[HSE06 hybrid DFT] CaCu2O4 (space group I41/a, No. 88), element: Li: avg. E_bind per interstitial Li atom = 2.24 eV, mean lithium intercalation potential = 2.24 V, ΔV/V0 on Li insertion = 64.7 %, computed Eg (Li-filled) = 2.95 eV
[HSE06 hybrid DFT] orthorhombic O4SnW, element: Li: avg. E_bind per interstitial Li atom = 1.51 eV, mean lithium intercalation potential = 1.51 V, ΔV/V0 on Li insertion = 11.5 %, computed Eg (Li-filled) = 1.14 eV
[HSE06 hybrid DFT] GeO4Ti (space group Cmmm, No. 65), element: Li: avg. E_bind per interstitial Li atom = 1.77 eV, mean lithium intercalation potential = 1.77 V, ΔV/V0 on Li insertion = 77.7 %, energy above competing phases after full Li insertion = 135 meV/atom, computed Eg (Li-filled) = 3.31 eV